Calculated properties

hexagonal DyCsO2 in #194, ion: O, by: vacancy, directions: 1; a learned potential (on structures that it relaxed and DFT didn't); migration barrier for O by vacancies along the easiest path, by a learned potential: 1.02 eV
orthorhombic Al2SeO6 in #58, ion: O, by: vacancy, directions: 1; a learned potential (on structures that it relaxed and DFT didn't); migration barrier for O by vacancies along the easiest path, by a learned potential: 1.73 eV